{"formula": "MgCd3O4", "sg": "Pm", "xc": "r2SCAN", "volume per atom [Å³ per atom]": 15.2}
{"formula": "cubic BaCaZr₂O₆", "sg": "Fm-3m", "xc": "MACE-MPA-0+D3(BJ) (machine-learned potential)", "bulk modulus B [GPa]": 162}
{"formula": "hexagonal Mg₄SSe₃(11-20)", "sg": "P-6m2", "case": "11.1 Å film", "xc": "HSE06@PBE", "computed electronic band gap [eV]": 3.09}
{"formula": "HfC", "case": "(110) film, about 10 Å thick, with B for the outermost C", "xc": "LDA", "workfunction [eV]": 4.37}